First-principles data

Compound & Space group & System & Method & me* [m_e] \\
\hline
cubic LaAlO3 & Pm-3m & +3% biaxial strain in the (111) plane & PBEsol & 0.59 \\